Computed values

fcc Cu(110) deposited on cubic CdSe(110) was studied in r2SCAN+rVV10, where its minimum atom–atom distance between film and substrate equals 2.46 Å and its interface dipole potential equals -0.0368 eV. orthorhombic V₂B₃(010) deposited on cubic Ba₃SnO(110) was studied in r2SCAN+rVV10, where its ideal work of separation (W_sep) equals 1.42 J m⁻², its minimum atom–atom distance between film and substrate equals 2.56 Å and its contact potential difference Φ(film) − Φ(substrate) equals 2.29 eV.